Q: What does r2SCAN meta-GGA give for the (55-1)/(117) asymmetric tilt interface between two fcc Au grains in the Σ3 misorientation about [1-10]?
A: The minimum Au–Au separation is 2.80 Å.